Computed values

amorphous indium-gallium oxide (1:2 In:Ga), Ga atom (with a share of the trapped electrons; neighbours O at 1.89, 1.92 and 2.04 Å; nearest metal Ga at 2.41 Å; 1.59 Å from the defect) at an O vacancy (charge 0; the missing O was bonded to 3 Ga; nearest metals Ga at 1.6 Å, Ga at 2.0 Å, Ga at 2.1 Å, In at 3.3 Å and Ga at 3.4 Å)
functional: r2SCAN
remark: a learned potential made the glass; includes a lasting rearrangement of the glass
s-electron gain inside the atomic sphere vs. the same atom with no defect: 0.15